According to rev-vdW-DF2, an ordered monolayer of the alcohol C10H5F17O (R-OH → RO* + H*, R = 1H,1H,2H,2H-perfluorodecyl, H* on a surface anion) on bare α-Al2O3(1-102) (3.08 molecules per nm², 3 per cell) has a number of gauche bonds in the tails of 1 per cell, a mean number of bonds to the surface of 1.33 per molecule, a mean bond length from the molecule's O to the surface's Al of 1.79 Å and a bond length from the molecule's F to the surface's Al of 2.06 Å.
According to rev-vdW-DF2, an ordered monolayer of the carboxylic acid C19H38O2 (R-COOH → RCOO* + ½ H2, R = octadecyl) on (111) face of bare platinum (molecular coverage 5 nm⁻², 1 per periodic cell) has a number of gauche bonds in the tails of 0 per cell, a mean number of bonds to the surface of 2 per molecule and a mean bond length from the molecule's O to the surface's Pt of 2.12 Å.
At the rev-vdW-DF2 level, an ordered monolayer of the phosphonic acid C12H27O3P (R-PO(OH)2 → RPO3H* + ½ H2, R = dodecyl) on (10-10) face of bare ruthenium (molecular coverage 3.49 nm⁻², 2 per periodic cell) shows a number of gauche bonds in the tails of 0 per cell, a mean number of bonds to the surface of 2 per molecule and a mean bond length from the molecule's O to the surface's Ru of 2.09 Å.